Computed values

* rutile TiO2, Ag substituting for Ti (Ag_Ti), charge 0, spin 1/2, about D2h symmetry, nucleus: Ti with 6 O at 1.92 to 2.02 Å, 2.97 Å from the atom with the most spin, mean of 2 alike: PBEsol on HSE06 geometries (remark: hardly checked against measurements for such a metal; this charge is never the stable one) ⁴⁷Ti isotropic hyperfine coupling constant 0.81 MHz, axial component of the ⁴⁷Ti hyperfine tensor, (A∥ − a_iso)/2 0.26 MHz